Calculated properties

Compound	Case	Method	Remark	Quadrupole coupling C_Q of ²H [MHz]	Field-gradient asymmetry η
low-density a-InGaZnO4 model with ρ = 5.24 g·cm⁻³	H atom (neighbours Ga at 1.62 Å (which has 3 O), In at 2.31 Å (5 O); nearest O at 2.78 and 2.79 Å) at an O vacancy holding one H (charge -1; as H on metal; the missing O was bonded to 2 In and 1 Ga; nearest metals Ga at 1.8 Å, In at 2.2 Å, In at 2.5 Å, Ga at 3.2 Å and In at 3.5 Å)	r2SCAN	such values missed their lab check, which had only other elements; a learned potential made the glass; metals trap two of the electrons, and in HSE06 such forms are almost never as stable as charge +1; includes a lasting rearrangement of the glass	0.065	0.05